Computed values

- a-InGaZnO<sub>4</sub> (cooling rate 3 K/ps), Zn atom (bonded to 4 O; 3.45 Å from the defect) at an O vacancy with one H 2.1 Å away (charge -1; as H on metal; the missing O was bonded to 2 In, 1 Ga and 1 Zn; the metals nearest to the vacant site are In at 1.3 Å, In at 2.1 Å, Ga at 2.3 Å, Zn at 2.7 Å and Ga at 3.4 Å): HSE06 on r2SCAN geometries (remark: such values missed their lab check; a learned potential made the glass; metals trap two of the electrons, and in HSE06 such forms are almost never as stable as charge +1) ⁶⁷Zn quadrupolar coupling constant C_Q 26.3 MHz
- cubic CoSi [P2<sub>1</sub>3, #198], freestanding 3.07-nm-thick (100)-oriented thin film, slab of 56 atomic layers ending in Co/Si on each side, both truncated 1.32 Å above the next Co/Si plane, 300 K, current flow along the in-plane <100> axis of higher conductance: PBEsol on rescaled r2SCAN geometries (remark: not checked against measurements; functionals differ widely on its moments) width-normalised Sharvin conductance G<sub>Sh</sub>/W 5.62 G₀/nm, area-normalized ballistic conductance 0.142 ×10¹⁵ S/m², area-normalized ballistic conductance relative to bulk 1.87, fraction of bulk conductivity at the same constant scattering time 1.63, relative contribution of the majority spin channel to the total ballistic conductance 49 %